We ran r2SCAN+rVV10 on a single Co adatom on Mo(110) with Zr in a quarter of its top layer (remark: functionals disagree on its spin; the added element's arrangement is assumed) and found that its distance to the nearest Mo atom (at the easiest hop's saddle) is 2.32 Å, its height above the clean surface's outermost atom (at the easiest hop's saddle) is 1.81 Å, its Bader charge (at the easiest hop's saddle) is -0.24 e and its magnitude of its Hirshfeld spin moment (at the easiest hop's saddle) is 2.02 μB.